Computed values

Ca₅PtAg₂ in No. 55 by DFT (r2SCAN) -> nearest neighbours (Ca–Pt) 2.82 Å, nearest neighbours (Ca–Ag) 3.15 Å